First-principles data

formula	space group	system	theory	remark	result	experiment
TiIn	P4/mmm	-	PET-OMat-S (machine-learned potential)	-	cell volume per atom 19 Å³/atom	-
W-Hg compound W8Hg	I4/mmm, #139	+2.4% [001] uniaxial strain	DFT (r2SCAN)	-	strain averaged over the two transverse directions -0.786 %	-
Mn-Fe-Co compound MnFe2Co3	P4/mmm, #123	-	DFT (r2SCAN)	without LO-TO splitting	ω_max(Γ) 325 cm^-1	-
strontium titanium zirconium oxide (Sr3Ti2ZrO9)	P-3m1, #164	(0001) plane strained biaxially by -2.4%	DFT (r2SCAN)	-	strain along the (0001) plane normal 1.897 %	-
SbF3	Cmcm	-	DFT (r2SCAN)	-	density ρ 5.017 g/cc; mean distance to the closest neighbouring atom 2.083 angstrom; unit cell dimension a 3.592 angstrom	SbF3 (Ama2): density = 4.38 g/cm³
yttrium copper phosphide (YCuP)	P-6m2, #187	-	DFT (PBEsol)	-	unit cell dimension a 3.894 angstrom; unit-cell edge length c 3.892 angstrom; density ρ 5.960 g/cc; mean distance to the closest neighbouring atom 2.490 angstrom	-
Hf2N2Se	P63/mmc, #194	+1.5% (0001) biaxial strain, out-of-plane dimension fixed	hybrid DFT (HSE06)	-	mean distance to the closest neighbouring atom 2.302 angstrom; shortest bond length from N to its first coordination sphere 2.147 angstrom; longest N bond length in the first coordination shell 2.158 angstrom	-
PbSiGe2	Pmm2, #25	-	DFT (PBEsol)	-	N(E) within ~0.2 eV of EF 0.084 states/eV per atom; Voigt–Reuss–Hill shear modulus 31.88 GPa; VRH Young's modulus 80.31 GPa; Hill-averaged Poisson ratio 0.259; longitudinal sound speed in the polycrystalline material 4.021 km/s; polycrystalline transverse sound velocity 2.292 km/s	-
thallium magnesium yttrium chloride (TlMgYCl6)	P312, #149	-	DFT-LDA	-	cell volume per atom 27 Å³/atom	-
niobium nickel silicide (NbNi2Si2)	P4/mbm, #127	-	LAK	doubtful: it includes the strain energy of another functional's geometry	E_form -0.4 eV atom⁻¹	-
ZnAl2SiP4	I-42m, #121	-	DFT (PBEsol)	-	cell volume per atom 20 Å³/atom	-
scandium palladium antimonide (ScPd5Sb)	P4/mmm, #123	-	SevenNet-l3i5 (machine-learned potential)	-	compression modulus 130 GPa	-
AsSeI	P21/m	-	r²SCAN+D3(BJ)	doubtful	reciprocal of the direction-averaged inverse hole effective mass 0.758 m0	-
wurtzite MgTe	P63mc, #186	(0001) plane strained biaxially by +0.75%	HSE12s	-	calculated energy gap 3.2 eV	unstrained MgTe (β, wurtzite, P63mc): band gap = 3.49 eV (direct)
Mg2AuCu	Fm-3m	-	DFT (PBEsol)	doubtful: two programs disagree under PBEsol	ρ(300 K) 6 μΩ cm	-
VFeF6	R-3	+2% biaxial strain in the (0001) plane	HSE12	-	net magnetization 0.4 Bohr magnetons per atom	-
YAsTe	P4/nmm, #129	lattice parameters set to ScAsTe values	DFT (PBEsol)	without LO-TO splitting	ω_max(Γ) 243 cm^-1	-
stannite Cu2ZnGeS4	I-42m	-	PET-OMAD-S (machine-learned potential)	-	cell volume per atom 18 Å³/atom	-
magnesium yttrium selenide (MgY4Se7)	Cm, #8	uniaxial ε_[010] = +3%, ε⊥ = 0	DFT (PBEsol)	-	frequency of the lowest Γ-point optical mode (negative values denote imaginary frequencies) 42.40 cm^-1	-
strontium tin telluride (Sr4SnTe5)	I4/mmm, #139	+1.5% [001] uniaxial strain	WC	-	calculated lowest direct band-gap energy E_dir 0.846 eV	-
Ta-Ag-Al compound TaAgAl	P4/nmm, #129	-	DFT (r2SCAN)	-	density ρ 10.22 g/cc; mean distance to the closest neighbouring atom 2.759 angstrom; unit cell dimension a 3.368 angstrom; unit-cell edge length c 9.042 angstrom; average nearest-neighbor distance at the 10-coordinate Ag site 2.898 angstrom	-
cerium palladium phosphide (CePdP)	P63/mmc, #194	-	DFT (PBEsol)	without LO-TO splitting	ω_max(Γ) 319 cm^-1	-
MoTi3CN	Amm2, #38	-	DFT (r2SCAN)	-	cell volume per atom 13 Å³/atom	-
AgAlSSe	I212121, #24	-	hybrid DFT (HSE06)	-	calculated lowest direct band-gap energy E_dir 2.748 eV; reciprocal of the direction-averaged inverse hole effective mass 1.029 m0	-